{"compound": "AlPO4", "space_group": "P2/c", "method": "DFT (r2SCAN)", "remark": "without LO-TO splitting", "highest-frequency Γ mode without LO–TO splitting [cm^-1]": 953}
{"compound": "monoclinic BaYBS4", "space_group": "C2/m", "method": "DFT (r2SCAN)", "remark": "without LO-TO splitting", "highest-frequency Γ mode without LO–TO splitting [cm^-1]": 894}
{"compound": "Ca6SnSe2S6", "space_group": "Fm-3m", "method": "HISS+SOC", "remark": "without LO-TO splitting", "highest-frequency Γ mode without LO–TO splitting [cm^-1]": 303}
{"compound": "orthorhombic MgAs2", "space_group": "Pna2_1", "method": "DFT (PBEsol)", "remark": "without LO-TO splitting", "highest-frequency Γ mode without LO–TO splitting [cm^-1]": 308}